Calculated properties

We ran PET-OMat-S (machine-learned potential) on 14H-SiC (+0.75% biaxial strain in the (10-10) plane) and found that its total energy per atom referenced to zero strain is 1.876 meV per atom and its mean in-plane stress (negative in compression) is 3.816 GPa.
When Cd2Mn3O8 (C2/m) (-1.5% biaxial strain in the (010) plane) is calculated with PET-OMat-S (machine-learned potential), the total energy per atom referenced to zero strain is 4.229 meV per atom and the mean in-plane stress (negative in compression) is -3.838 GPa.
When a freestanding sheet of GeSb2SeTe3 (+3.6% uniaxial strain in its plane, at right angles to a shortest lattice vector) is calculated with GGA-PBEsol, the total energy per atom referenced to zero strain is 6.895 meV per atom.
We ran GGA-PBE on ScAlO3 (R32) (-1.5% biaxial strain in the (10-10) plane) and found that its total energy per atom referenced to zero strain is 5.338 meV per atom and its mean in-plane stress (negative in compression) is -5.426 GPa.
When TiVN2 (Pmm2) (+2% biaxial strain in the (010) plane, other dimensions held) is calculated with r²SCAN (remark: doubtful), the total energy per atom referenced to zero strain is 17.05 meV per atom.
We ran PET-OMat-S+D3(BJ) (machine-learned potential) on ordered Sc0.6In0.4N (C2/m) (-0.75% uniaxial strain along [001]) and found that its total energy per atom referenced to zero strain is 0.620 meV per atom and its uniaxial stress (tension positive) is -2.338 GPa.
We ran GGA-PBE on Cs4PbCl6 (R-3c) (-2.4% biaxial strain in the (11-20) plane) and found that its total energy per atom referenced to zero strain is 3.960 meV per atom and its mean in-plane stress (negative in compression) is -0.591 GPa.
We ran PET-OMat-S (machine-learned potential) on ordered Hf0.75Zr0.25O2 (Amm2) (-0.8% uniaxial strain along [100]) and found that its total energy per atom referenced to zero strain is 0.554 meV per atom and its uniaxial stress (tension positive) is -1.896 GPa.
We ran PBE+D3(BJ) on InSbSeTe2 (R3m) (-1.5% uniaxial strain along [1-100]) and found that its total energy per atom referenced to zero strain is 1.124 meV per atom and its uniaxial stress (tension positive) is -0.828 GPa.
When NiAs-type MoN (-1% uniaxial strain along [1-100]) is calculated with MACE-MPA-0 (machine-learned potential), the total energy per atom referenced to zero strain is 1.669 meV per atom and the uniaxial stress (tension positive) is -5.430 GPa.
We ran CHGNet 0.3.0 (machine-learned potential) on W2MoSi6 (C222) (+2% biaxial strain in the (001) plane) and found that its total energy per atom referenced to zero strain is 4.414 meV per atom and its mean in-plane stress (negative in compression) is 2.765 GPa.
We ran PET-OMAD-S (machine-learned potential) on HfMo5CN5 (P3m1) (-4.5% biaxial strain in the (11-20) plane, other dimensions held) and found that its total energy per atom referenced to zero strain is 116.3 meV per atom and its mean in-plane stress (negative in compression) is -45.66 GPa.
We ran rigid-ion Morse (force field) on ordered Sn0.5Ge0.25Si0.25O2 (P2/m) (-3% biaxial strain in the (001) plane, other dimensions held) and found that its total energy per atom referenced to zero strain is 36.59 meV per atom and its mean in-plane stress (negative in compression) is -20.17 GPa.
When InAs (+4.5% shear strain between [001] and [110]) is calculated with GGA-PBEsol, the total energy per atom referenced to zero strain is 6.100 meV per atom and the shear stress is 1.573 GPa.
We ran PET-OMat-S (machine-learned potential) on Sc2InN3 (C2/m) (-1.5% uniaxial strain along [001]) and found that its total energy per atom referenced to zero strain is 2.501 meV per atom and its uniaxial stress (tension positive) is -4.481 GPa.
We ran GGA-PBEsol on theta-Al2O3 (-1.5% biaxial strain in the (001) plane) and found that its total energy per atom referenced to zero strain is 4.979 meV per atom and its mean in-plane stress (negative in compression) is -5.562 GPa.
We ran GGA-PBE on ordered In0.6Ga0.4As (I-4m2) (-0.5% biaxial strain in the (100) plane) and found that its total energy per atom referenced to zero strain is 0.492 meV per atom and its mean in-plane stress (negative in compression) is -0.544 GPa.
We ran PBE+D3 on SiO2 (Ima2) (+1.5% biaxial strain in the (001) plane) and found that its total energy per atom referenced to zero strain is 2.526 meV per atom and its mean in-plane stress (negative in compression) is 1.855 GPa.
We ran DFT-LDA on antiperovskite Na3OI (-2.4% biaxial strain in the (001) plane) and found that its total energy per atom referenced to zero strain is 5.993 meV per atom and its mean in-plane stress (negative in compression) is -2.186 GPa.
When Si5Ge2Sn3 (Cm) (+2% biaxial strain in the (001) plane) is calculated with DFT-LDA, the total energy per atom referenced to zero strain is 7.489 meV per atom and the mean in-plane stress (negative in compression) is 2.535 GPa.
We ran PET-MAD-S 1.6+D3(BJ) (machine-learned potential) on NaLaZr2O6 (I-42m) (+2% biaxial strain in the (001) plane, other dimensions held) and found that its total energy per atom referenced to zero strain is 11.11 meV per atom and its mean in-plane stress (negative in compression) is 6.334 GPa.
We ran PET-OMat-S (machine-learned potential) on Co9Cu5 (P3m1) (-0.8% biaxial strain in the (0001) plane) and found that its total energy per atom referenced to zero strain is 1.740 meV per atom and its mean in-plane stress (negative in compression) is -3.178 GPa.
We ran PET-MAD-S 1.6 (machine-learned potential) on ordered ZnS0.5Se0.5 (P-4m2) (-1.5% biaxial strain in the (100) plane) and found that its total energy per atom referenced to zero strain is 3.908 meV per atom and its mean in-plane stress (negative in compression) is -2.002 GPa.
We ran PET-OMAD-S (machine-learned potential) on ordered In0.25Ga0.25Al0.5P (R3m) (-2% biaxial strain in the (0001) plane) and found that its total energy per atom referenced to zero strain is 8.943 meV per atom and its mean in-plane stress (negative in compression) is -3.424 GPa.
We ran PET-OMat-S (machine-learned potential) on Pt3Fe (Cmmm) (+4.5% biaxial strain in the (001) plane) and found that its total energy per atom referenced to zero strain is 62.87 meV per atom and its mean in-plane stress (negative in compression) is 14.70 GPa.
We ran GFN1-xTB (tight binding) on InGa4P3As2 (R3m) (-1% biaxial strain in the (10-10) plane) and found that its total energy per atom referenced to zero strain is 1.858 meV per atom and its mean in-plane stress (negative in compression) is -1.293 GPa.
We ran DFT-LDA on a sheet of C (-2.4% biaxial strain in its plane) and found that its total energy per atom referenced to zero strain is 42.28 meV per atom and its mean in-plane 2D stress (positive = tensile) is -11.17 N/m.
When MoGeSi (Cmcm) (+2.25% shear strain between [100] and [010]) is calculated with PET-OMat-S (machine-learned potential), the total energy per atom referenced to zero strain is 3.159 meV per atom and the shear stress is 3.157 GPa.
When HfTiNbN3 (P3m1) (-2.4% biaxial strain in the (0001) plane) is calculated with PET-MAD-S 1.6 (machine-learned potential), the total energy per atom referenced to zero strain is 12.30 meV per atom and the mean in-plane stress (negative in compression) is -7.759 GPa.
When Sc2AgGeN4 (P-6m2) (+0.75% shear strain between [0001] and [11-20]) is calculated with GGA-PBEsol, the total energy per atom referenced to zero strain is 0.141 meV per atom and the shear stress is 0.488 GPa.
When Ge2SiN4 (Cc) (+1.5% biaxial strain in the (001) plane, other dimensions held) is calculated with PET-OMAD-S (machine-learned potential), the total energy per atom referenced to zero strain is 7.571 meV per atom and the mean in-plane stress (negative in compression) is 7.259 GPa.
When Sc3NSe3 (P-62m) (-1.5% uniaxial strain along [11-20]) is calculated with CHGNet 0.3.0 (machine-learned potential), the total energy per atom referenced to zero strain is 0.981 meV per atom and the uniaxial stress (tension positive) is -1.043 GPa.